DFT results

Formula; System; Theory; P–As distance to the 4 nearest As neighbors [angstrom]; Radial force constant k_r between P and each of its 4 nearest As neighbours [eV/Å²]
ZB GaAs; phosphorus at the gallium position (P_Ga), in the q = +2 charge state; DFT (r2SCAN); 2.39; 4.6